First-principles data

gaseous pyrazole by binary-encounter-Bethe (BEB) theory on G0W0 levels//ωB97X-D3(BJ) (remark: not checked against measurements) -> electron kinetic energy at the ionisation cross-section peak (E$_{peak}$) 77 eV